Crystal; Symmetry; Case; Functional; Remark; Result
BaPtCdGa2; I-4m2; -; DFT-PBEsol; -; calculated band gap E_g 0.00 eV
Tl2LiTiCl6; P-3m1; -; DFT-HSE06; -; calculated band gap E_g 2.57 eV
AlYZn2; Fm-3m; -; DFT-r2SCAN; without LO-TO splitting; highest-frequency Γ mode without LO–TO splitting 205 cm-1
Pt5Si; P-62m; -; PET-OMat-S (machine-learned potential); -; E_f -0.13 eV atom⁻¹
Pb2S5Se2Zn5; R3m; at the lattice parameters of Cd2Zn5S5Se2; DFT-HSE06; -; calculated E_g (direct) 1.930 eV
Ag3AuSr4; Pmm2; -; DFT-PBEsol; doubtful: it relaxed to a cell whose proportions differ from the given one's by over 8%; volume per atom 29.7 A^3/atom
InMn2Pd4Sb; R-3m; -; DFT-r2SCAN; -; E_f -0.52 eV atom⁻¹
AgO6V2; P-1; at 6 GPa; DFT-HSE06; doubtful: the run may have ended in a false, metastable or unconverged electronic or spin state; maximum local spin moment 0.151 μ_B